SnGe4SiN8 (space group F-43m), neutral N vacancy (next to 3 Ge and 1 Si), 28-atom cell, from the pure elements / DFT (PBEsol) / E_f: 3.24 eV
ordered SnS1.6Se0.4 (space group P-3m1), neutral S-on-Se antisite defect (S_Se), vs. pure elements, 45 atoms/cell / HSE06+D3(BJ) (remark: doubtful: it includes the strain energy of another functional's geometry) / E_f: -0.30 eV
Pd3AgTe (010) (space group P21/m), 7.1 Å thick film / WC / WF: 4.78 eV
V4Ru8GaSi3 (space group Pmmm) / r2SCAN meta-GGA / volume per atom: 13.0 Å³ per atom
MgPt4Ni3Pd (space group Fmm2) / DFT (PBEsol) / B0: 208 GPa
HfTi3As2P2 (space group P3m1), substitutional Se on the P site (Se_P) (next to 6 Ti), 1 out of 8 / r2SCAN meta-GGA / substitution energy E_sub: 0.44 eV
Te2As2S (space group R-3m), two-dimensional (2D) nanosheet, thickness of 3 layers / HSE12s / calculated direct gap Eg,dir: 1.233 eV / directional harmonic mean hole mass ⟨1/mh*⟩⁻¹: 0.860 m₀
ZrTaIr2 (space group P4/mmm) / DFT (PBEsol) / elastic stiffness constant C13: 194.8 GPa / elastic stiffness constant C33: 405.4 GPa / elastic stiffness constant C44: 86.63 GPa / Poisson's ratio (Hill): 0.351 / isotropic aggregate VP: 4.529 km/s / vt (polycrystal): 2.169 km/s
Ag3PTe4 (space group Pmn21), (100) surface, 4.3 Å film / HSE03 / calculated direct gap Eg,dir: 1.018 eV
SnGe2C (space group P-6m2), neutral native C interstitial (C_i), cell size N_atoms = 32 / DFT (PBEsol) (remark: doubtful) / maximum local spin moment: 0.072 μB
KMo3Te3 (space group P63/m) / HSE06 hybrid DFT / volume per atom: 27.4 Å³ per atom
LaTeO4F (110) (space group C2/m), 11.8 Å thick film / DFT-LDA / E_vac − E_CBM: 5.79 eV
BaAg2 (11-20) (space group P6/mmm), 9.6 Å thick film / DFT (PBEsol) / surface formation energy: 0.71 J m-2
ZrOsAs (space group P-62m) / DFT (PBEsol) / DOS within ~0.2 eV of EF: 0.616 states/eV per atom
L12 VRh3 / optB88-vdW / DOS within ~0.4 eV of EF: 0.788 states/eV per atom
AuGaS2 (space group R-3m), (11-20) surface, 3.6 Å film / HSE06 hybrid DFT / average nearest-neighbor distance: 2.301 Å / vertical distance between the film's topmost and bottommost nuclei: 2.235 Å / shortest interatomic distance: 2.284 Å